Simulation summary

Compound & Case & Theory & Remark & Result \\
\hline
unsupported 8-cation-layer (101) slab cleaved from ferroelectric o-ZrO₂ (Pca21) & polar axis c, with 1 × (O replaced by 2 F) on each face per 37 Å² cell, faces named by its polarization as cut & r2SCAN+rVV10 & not checked against measurements; the film left that phase as it relaxed, and what it became depends on the search & mean bond length of F bound to 1 cation (at the polarization's positive face) 1.92 Å; mean Bader charge of F bound to 1 cation (at the polarization's positive face) -0.70 e; average metal–fluorine bond distance for F bonded to 2 cations at the positively poled surface 2.20 Å; mean QTAIM charge of F with 2 nearest-neighbour cations at the polarisation's positive face -0.78 e; average metal–oxygen bond distance for O bonded to 3 cations at the positively poled surface 2.11 Å; mean QTAIM charge of O with 3 nearest-neighbour cations at the polarisation's positive face -1.30 e \\
substrate-free Hf₀.₅Zr₀.₅O₂ film 8 cation layers thick, cut parallel to the (110) plane of the monoclinic P21/c crystal & Hf and Zr in alternate planes, with 2 × (O replaced by 2 F) on each face per 38 Å² cell & r2SCAN+rVV10 & not checked against measurements & mean bond length of F bound to 1 cation (at the face with the higher vacuum level) 1.89 Å; mean Bader charge of F bound to 1 cation (at the face with the higher vacuum level) -0.66 e; ⟨d_M–F⟩ for μ_2-F at the higher-E_vac surface 2.12 Å; average net Bader charge of F with 2 cation neighbors at the face with the higher E_vac -0.75 e; ⟨d_M–F⟩ for μ_3-F at the higher-E_vac surface 2.24 Å; average net Bader charge of F with 3 cation neighbors at the face with the higher E_vac -0.78 e \\